DFT results

Crystal & Symmetry & Theory & Result \\
\hline
trigonal tantalum titanium vanadium nitride (TaTiVN3) & P3, no. 143 & PET-OMat-S (machine-learned potential) & G_Hill 144.5 GPa; VRH-averaged elastic modulus E 367.9 GPa; single-crystal elastic constant C11 448.1 GPa; single-crystal elastic constant C12 208.0 GPa; single-crystal elastic constant C13 134.2 GPa; single-crystal elastic constant C33 583.2 GPa \\
rhombohedral scandium zinc silicide (Sc4Zn3Si) & R-3m, no. 166 & PET-MAD-S 1.6 (machine-learned potential) & G_Hill 42.58 GPa; VRH-averaged elastic modulus E 108.3 GPa; single-crystal elastic constant C11 149.5 GPa; single-crystal elastic constant C12 55.47 GPa; single-crystal elastic constant C13 35.41 GPa; single-crystal elastic constant C33 159.8 GPa \\
orthorhombic Mo-Cu-Ni compound MoCuNi2 & Pmm2, no. 25 & MACE-MPA-0 (machine-learned potential) & G_Hill 55.42 GPa; VRH-averaged elastic modulus E 151.5 GPa; Poisson's ratio (Hill) 0.366; longitudinal sound velocity v_l (polycrystalline) 5.326 km s⁻¹; S-wave velocity of the polycrystalline material 2.445 km s⁻¹; Debye temperature from elastic constants 354.4 K \\
orthorhombic Cd2HgZnSeS3 & Pmm2, no. 25 & MACE-MPA-0 (machine-learned potential) & G_Hill 16.80 GPa; VRH-averaged elastic modulus E 45.41 GPa; largest normal-mode wavenumber at the simulation cell's Brillouin-zone center 276.2 cm^-1; energy relative to the composition-weighted average of Cd2HgZnSe4 and Cd2HgZnS4 in their Pmm2 forms 5.031 meV atom⁻¹; Poisson's ratio (Hill) 0.352; longitudinal sound velocity v_l (polycrystalline) 3.699 km s⁻¹ \\
tetragonal potassium niobium oxide (K3NbO4) & I4/mmm, no. 139 & r²SCAN & G_Hill 38.17 GPa; VRH-averaged elastic modulus E 97.28 GPa; single-crystal elastic constant C11 165.0 GPa; single-crystal elastic constant C12 56.06 GPa; single-crystal elastic constant C13 42.18 GPa \\
RbLiBr2 & Immm & vdW-DF2 & G_Hill 6.99 GPa; VRH-averaged elastic modulus E 18.45 GPa; Poisson's ratio (Hill) 0.320; longitudinal sound velocity v_l (polycrystalline) 2.879 km s⁻¹; S-wave velocity of the polycrystalline material 1.481 km s⁻¹ \\
trigonal BaSr2ZnSi2O8 & P-3m1, no. 164 & vdW-DF3-opt2 & G_Hill 53.21 GPa; VRH-averaged elastic modulus E 137.4 GPa; single-crystal elastic constant C11 177.4 GPa; single-crystal elastic constant C12 79.76 GPa; single-crystal elastic constant C13 55.05 GPa \\
tetragonal Y2SiTe & P4/mmm, no. 123 & PET-OMAD-S (machine-learned potential) & G_Hill 38.06 GPa; VRH-averaged elastic modulus E 95.63 GPa; single-crystal elastic constant C11 108.6 GPa; single-crystal elastic constant C12 71.78 GPa; single-crystal elastic constant C13 11.05 GPa; single-crystal elastic constant C33 184.3 GPa \\